First-principles data

compound	symmetry	functional	result
YPd2Zn3	P6/mmm	DFT-r2SCAN	mean Bader charge (Y) 1.75 e; mean Bader charge (Pd) -0.88 e; mean Bader charge (Zn) 0.00 e
Nb2YbLiO6F	I-4m2, No. 119	DFT-r2SCAN	mean Bader charge (Li) 0.92 e; mean Bader charge (Yb) 1.89 e; mean Bader charge (Nb) 2.77 e; mean Bader charge (O) -1.25 e; mean Bader charge (F) -0.85 e
NiSrP2O7	P21/c, No. 14	r2SCAN+U	mean Bader charge (Sr) 1.71 e; mean Bader charge (Ni) 1.41 e; mean Bader charge (P) 3.88 e; mean Bader charge (O) -1.55 e
Sc3IrSi3	Pnma	DFT-r2SCAN	mean Bader charge (Sc) 1.52 e; mean Bader charge (Ir) -2.18 e; mean Bader charge (Si) -0.79 e